Within GGA-PBEsol, NaLa₂TaO₆ (P2₁/c, no. 14) (+2% uniaxial strain parallel to [100]) (remark: without LO-TO splitting) is found to have a highest-frequency Γ mode without LO–TO splitting of 722 cm⁻¹.
Ir₂NiCoAl₄ (Cmmm, no. 65) was studied in GGA-PBEsol (remark: without LO-TO splitting), where its highest-frequency Γ mode without LO–TO splitting equals 444 cm⁻¹.
AlB2N3 (Cmc21) (+2% biaxial strain in the (001) plane) was studied in GGA-PBEsol (remark: without LO-TO splitting), where its highest-frequency Γ mode without LO–TO splitting equals 1064 cm⁻¹.
Be₂CdZnSe₄ (R3m, no. 160) was studied in GGA-PBEsol (remark: without LO-TO splitting), where its highest-frequency Γ mode without LO–TO splitting equals 545 cm⁻¹.
Ca₂CrN₂ (C2/m, no. 12) was studied in GGA-PBEsol (remark: without LO-TO splitting), where its highest-frequency Γ mode without LO–TO splitting equals 764 cm⁻¹.
LiAuH₂ (R3̄m, no. 166) was studied in HSE (remark: without LO-TO splitting), where its highest-frequency Γ mode without LO–TO splitting equals 2040 cm⁻¹.
Within LDA, Cu₃SnTe₄ (I4̄2m, no. 121) (remark: without LO-TO splitting) is found to have a highest-frequency Γ mode without LO–TO splitting of 200 cm⁻¹.
CsRbSe (P4₂/mmc, no. 131) was studied in r²SCAN (remark: without LO-TO splitting), where its highest-frequency Γ mode without LO–TO splitting equals 107 cm⁻¹.
Within HSE, RhPdAs (P4/nmm, no. 129) (remark: without LO-TO splitting) is found to have a highest-frequency Γ mode without LO–TO splitting of 295 cm⁻¹.
Within r²SCAN, W₈Al₃C (P422, no. 89) (remark: without LO-TO splitting) is found to have a highest-frequency Γ mode without LO–TO splitting of 581 cm⁻¹.
Within WC, L21 MgNi₂Sb (remark: doubtful: the pseudopotential, basis or grid may have caused an error; without LO-TO splitting) is found to have a highest-frequency Γ mode without LO–TO splitting of 305 cm⁻¹.
Within LDA, CsZn₂GaSe₄ (I222, no. 23) (remark: without LO-TO splitting) is found to have a highest-frequency Γ mode without LO–TO splitting of 340 cm⁻¹.